Relaxed structures from a DFT study of the gas-phase silylation PtCl2(CO)2 + SiHCl3 → Pt(SiCl3)Cl(CO)2 + HCl

They can include metastable forms and fragments. Learned potentials proposed many of the starting structures.

An intermediate (2 C, 5 Cl, 1 H, 2 O, 1 Pt and 1 Si atoms, singlet), relaxed in ωB97X-D3(BJ):
12
pbc="F F F"
Pt -0.177 -0.608 0.407
C -1.636 0.473 1.049
O -2.492 1.065 1.476
C -0.945 -1.126 -1.504
O -1.301 -1.512 -2.494
Cl 1.673 -1.87 -0.132
Cl -1.471 -2.49 1.241
Cl 2.915 1.32 0.745
Si 1.18 1.157 -0.279
H 0.501 -0.36 1.776
Cl 0.177 2.928 -0.016
Cl 1.577 1.024 -2.27
